Computed values

Task: estimate the detailed balance with unit sticking on rev-vdW-DF2 result for the HI adsorbate on the Al/Rh-terminated RhAl(110) facet (remark: this method missed its lab check on binding energies; some starts fell apart, so it may be short-lived).
Answer: log10(k_des/s⁻¹) at 200 °C 8.3, log10(k_des/s⁻¹) at 300 °C 9.4 and log10(k_des/s⁻¹) at 400 °C 10.1

Task: estimate the detailed balance with unit sticking on r2SCAN+rVV10//rev-vdW-DF2 result for SiCl2F2 adsorbed on Si-terminated Mo3Si(110) (remark: the same calculation in rev-vdW-DF2 missed its lab check on binding energies).
Answer: log10(k_des/s⁻¹) at 200 °C 12.5, log10(k_des/s⁻¹) at 300 °C 13.0 and log10(k_des/s⁻¹) at 400 °C 13.3

Q: What does detailed balance with unit sticking on r2SCAN+rVV10//rev-vdW-DF2 give for surface-bound HCN on silicon-terminated tetragonal MoSi₂(112) (remark: the same calculation in rev-vdW-DF2 missed its lab check on binding energies; the surface itself rearranges)?
A: The log10(k_des/s⁻¹) at 200 °C is -1.2, the log10(k_des/s⁻¹) at 300 °C is 2.0 and the log10(k_des/s⁻¹) at 400 °C is 4.3.

Q: What does detailed balance with unit sticking on rev-vdW-DF2 give for CH₃CHCH₂ adsorbed on the Ru(10-11) surface (remark: this method missed its lab check on binding energies)?
A: The log10(k_des/s⁻¹) at 200 °C is 0.1, the log10(k_des/s⁻¹) at 300 °C is 3.1 and the log10(k_des/s⁻¹) at 400 °C is 5.2.

Q: What does detailed balance with unit sticking on rev-vdW-DF2 give for Cl(ads) on Mo(111) (remark: this method missed its lab check on binding energies)?
A: The log10(k_des/s⁻¹) at 200 °C is -32.6, the log10(k_des/s⁻¹) at 300 °C is -24.5 and the log10(k_des/s⁻¹) at 400 °C is -18.8.

Task: estimate the detailed balance with unit sticking on rev-vdW-DF2 result for SiH₄* on Si-terminated PtSi(011) (setting with b < a < c) (remark: this method missed its lab check on binding energies).
Answer: log10(k_des/s⁻¹) at 200 °C 11.7, log10(k_des/s⁻¹) at 300 °C 12.0 and log10(k_des/s⁻¹) at 400 °C 12.1

Q: What does detailed balance with unit sticking on rev-vdW-DF2 give for SiCl₂(CH₃)₂ adsorbed on the Ir(111) surface (remark: this method missed its lab check on binding energies)?
A: The log10(k_des/s⁻¹) at 200 °C is 10.6, the log10(k_des/s⁻¹) at 300 °C is 11.5 and the log10(k_des/s⁻¹) at 400 °C is 12.1.

Q: What does detailed balance with unit sticking on optB88-vdW//rev-vdW-DF2 give for cyclo[CH2CH2CH2CH2CH2CH2CH2CH2] adsorbed on Al-terminated θ-CuAl2(001) (remark: the same calculation in rev-vdW-DF2 missed its lab check on binding energies)?
A: The log10(k_des/s⁻¹) at 200 °C is 9.8, the log10(k_des/s⁻¹) at 300 °C is 10.8 and the log10(k_des/s⁻¹) at 400 °C is 11.6.

Q: What does detailed balance with unit sticking on rev-vdW-DF2 give for the SiF₄ adsorbate on the Co/Si-terminated CoSi₂(110) facet (remark: this method missed its lab check on binding energies)?
A: The log10(k_des/s⁻¹) at 200 °C is 13.0, the log10(k_des/s⁻¹) at 300 °C is 13.2 and the log10(k_des/s⁻¹) at 400 °C is 13.3.

Q: What does detailed balance with unit sticking on rev-vdW-DF2 give for the AlHCl₂ adsorbate on the Al/Sc-terminated Al₃Sc(111) facet (remark: this method missed its lab check on binding energies)?
A: The log10(k_des/s⁻¹) at 200 °C is -0.8, the log10(k_des/s⁻¹) at 300 °C is 2.2 and the log10(k_des/s⁻¹) at 400 °C is 4.2.

Task: estimate the detailed balance with unit sticking on rev-vdW-DF2 result for SiCl₃OCH(CH₂N(CH₃)₂)(CH₃) adsorbed on Si-terminated NiSi₂(111) (remark: this method missed its lab check on binding energies).
Answer: log10(k_des/s⁻¹) at 200 °C 7.7, log10(k_des/s⁻¹) at 300 °C 9.5 and log10(k_des/s⁻¹) at 400 °C 10.9

Q: What does detailed balance with unit sticking on optB88-vdW//rev-vdW-DF2 give for WF₄ adsorbed on the W(110) surface (remark: the same calculation in rev-vdW-DF2 missed its lab check on binding energies)?
A: The log10(k_des/s⁻¹) at 200 °C is -27.8, the log10(k_des/s⁻¹) at 300 °C is -19.9 and the log10(k_des/s⁻¹) at 400 °C is -14.4.

Q: What does detailed balance with unit sticking on RPBE//rev-vdW-DF2 give for the Al(C₂H₅)Cl₂ adsorbate on the Al/Co-terminated CoAl(110) facet (remark: the same calculation in rev-vdW-DF2 missed its lab check on binding energies; some starts fell apart, so it may be short-lived)?
A: The log10(k_des/s⁻¹) at 200 °C is 10.0, the log10(k_des/s⁻¹) at 300 °C is 11.2 and the log10(k_des/s⁻¹) at 400 °C is 12.0.

Q: What does detailed balance with unit sticking on r2SCAN+rVV10//rev-vdW-DF2 give for SiCl3CH3 adsorbed on Cu(111) (remark: the same calculation in rev-vdW-DF2 missed its lab check on binding energies)?
A: The log10(k_des/s⁻¹) at 200 °C is 10.8, the log10(k_des/s⁻¹) at 300 °C is 11.6 and the log10(k_des/s⁻¹) at 400 °C is 12.2.

Q: What does detailed balance with unit sticking on optB88-vdW//rev-vdW-DF2 give for the SiH₂F₂ adsorbate on the Ni/Si-terminated NiSi(111) facet (remark: the same calculation in rev-vdW-DF2 missed its lab check on binding energies)?
A: The log10(k_des/s⁻¹) at 200 °C is 12.1, the log10(k_des/s⁻¹) at 300 °C is 12.5 and the log10(k_des/s⁻¹) at 400 °C is 12.8.

Q: What does detailed balance with unit sticking on rev-vdW-DF2 give for C2H2 adsorbed on Al-terminated Al3Ti(110) (remark: this method missed its lab check on binding energies)?
A: The log10(k_des/s⁻¹) at 200 °C is -6.8, the log10(k_des/s⁻¹) at 300 °C is -2.7 and the log10(k_des/s⁻¹) at 400 °C is 0.2.